Compound & Method & Barrier for diffusion down a step [eV] & log10 of the island density in cm⁻² & Uncovered seed fraction at 1 ML [%] & Fraction exchanged into the seed [%] \\
\hline
Ag/Pd(100) grown at 270 K with a flux of 2 ML s⁻¹ & VASP (PBE) & 0.469 & 13.14 & 22.6 & 0.0 \\